Computed values

Formula, Symmetry, Theory, Interband ε2 (0.5 eV), Interband ε2 (0.75 eV), Interband ε2 (1 eV), Interband ε2 (1.25 eV), Interband ε2 (1.5 eV), Interband ε2 (2 eV)
monoclinic La2BeSiN, "P21/m, #11", r2SCAN, 16, 15, 18, 18, 12, 11